Computed values

At the r2SCAN meta-GGA level, interstitial B segregated to the (112)[1-10] STGB of the θ phase CuAl2 (most energetically favourable interstice, solute density of one atom per 0.83 nm²) (remark: not checked against measurements) shows a ΔE for moving the solute from an interstitial site in bulk CuAl2 to the segregation site (negative = downhill) of -0.01 eV.